With DD-PBE0 on HSE06 geometries, we obtain for vanadium incorporated on the aluminum sublattice in wurtzite aluminum nitride (No. 186) (charge 0, spin 1, about C3v symmetry, nucleus: Al with 4 N at 1.88 to 1.90 Å, 3.12 Å from the atom with the most spin, mean of 3 alike) (remark: the isotropic part lacks core polarization) a ²⁷Al Fermi contact coupling A_iso of 4.16 MHz and a b(²⁷Al) = (A_∥ − A_iso)/2 of 0.61 MHz.